We ran LDA on RuMnTa4 (space group Pmmn, orthorhombic) and found that its D(E) averaged from about 0.4 eV below to about 0.4 eV above E_F is 0.669 states/eV per atom.

We ran PET-OMat-S+D3(BJ) (machine-learned potential) on GaTlSSe (space group P3m1, trigonal) (+2.25% uniaxial strain along [1-100]) and found that its atomic volume is 25.6 A^3/atom.

We ran r2SCAN on BiPt6Sc (space group P4/mmm, tetragonal) and found that its crystallographic density D_x is 17.65 g cm⁻³, its mean NN distance is 2.803 Å, its length of lattice vector a is 5.749 Å, its c-axis lattice parameter is 4.054 Å and its avg. NN distance at the Pt site (12 neighbors) is 2.873 Å.

When CaSr4Te5 (space group R-3m, rhombohedral) is calculated with evGW@r2SCAN, the calculated E_gap is 2.96 eV.

When C4HClN2S2 (space group P21/c, monoclinic) is calculated with HSE06+D3(BJ) (remark: without LO-TO splitting), the highest phonon wavenumber at q = 0 (without LO–TO splitting) is 3201 1/cm.

We ran r2SCAN on CoWAs2 (space group P63/mmc) and found that its stiffness matrix element C33 is 342.7 GPa, its stiffness matrix element C44 is 147.6 GPa, its VRH Poisson's ratio is 0.263, its aggregate compressional wave velocity V_P is 5.537 km/s, its aggregate shear-wave velocity V_S is 3.139 km/s and its Debye temperature from elastic constants is 423.0 K.

When Al2SnZnMg (space group I4mm, tetragonal) is calculated with PBEsol, the formation energy is 0.04 eV atom⁻¹.

When Ta2Co2AlAs (space group I-42d) (on the lattice of Ta2Co2AlSb) is calculated with HSE06, the calculated min. direct gap is 1.266 eV.

We ran PBEsol on ZnCaSi (space group P63/mmc, hexagonal) (-0.75% biaxial strain in the (0001) plane) and found that its atomic volume is 20.3 A^3/atom.

When Au9MnNb2 (space group P4/mmm, tetragonal) is calculated with PET-OMat-S (machine-learned potential), the bulk elastic modulus is 135 GPa.

When Ni2Ir5Ge4 (space group P3m1, trigonal) is calculated with r2SCAN, the D(E) averaged from about 0.4 eV below to about 0.4 eV above E_F is 0.538 states/eV per atom.

When CdHg3S2Te2 (space group R3m) (+2% uniaxial strain along [1-100]) is calculated with HSE06, the calculated E_gap is 0.00 eV.